Calculated properties

Compound	System	Method	Remark	Mean polar off-centring of titanium along the a axis [angstrom]	b component of the average Ti polar displacement [angstrom]	Average polar displacement of Ti along c [angstrom]	Polarization P from ionic displacements and formal charges [μC/cm²]
rutile cell of 8 TiO₂ formula units in which 2 In and 2 Ta occupy Ti sites	lowest arrangement found, stress-free, space group Ima2, the ideal rutile cell's axes a ≤ b	GGA-PBEsol	not checked against measurements; undoped rutile TiO2 comes out much too soft; includes local shifts around the defects	0.000	0.000	0.055	8.7